Nb3HfO8 (space group R-3m, rhombohedral), -1% biaxial strain parallel to (0001); r2SCAN meta-GGA; DOS near EF (about ±0.4 eV) 0.879 states/eV per atom
TlSbSeTe (space group R3m, rhombohedral); PET-OMAD-S (machine-learned potential); volume 29.8 A^3/atom
ordered CoSi0.5Ge0.5 (space group P2_1, monoclinic); SevenNet-0 (machine-learned potential); E_form -0.41 eV atom⁻¹
Ag3Pt2Y3 (space group P-62m, hexagonal); HSE06 hybrid DFT (remark: doubtful: it includes the strain energy of another functional's geometry); E_form -0.83 eV atom⁻¹
Cu2BaSe2 (space group Pnma, orthorhombic), -1.5% biaxial strain parallel to (001); GW (G0W0 from r2SCAN); threshold energy for strong absorption (10 per micrometer) 2.149 eV; reflectance (589 nm) 30.75 %; 589 nm refractive index 3.430; extinction coefficient κ (λ = 589 nm) 0.431; 193 nm refractive index 2.398; extinction coefficient κ (λ = 193 nm) 1.668
Rb2Au2SeS5 (space group C2); OFR2 (remark: doubtful); mh* (harmonic average over directions) 1.395 m₀
MoAgCl6 (space group R-3); r2SCAN meta-GGA; length of lattice vector a 6.204 Å; c-axis lattice parameter 17.13 Å; calculated density 3.634 g/cm³; mean nearest-neighbor separation 2.386 Å; smallest first-neighbour distance of chlorine 2.342 Å; longest Cl–X distance (X = first-shell neighbor) 2.342 Å
Zn3FeLu4 (space group P4/mmm, tetragonal); r2SCAN meta-GGA; bulk modulus B0 81 GPa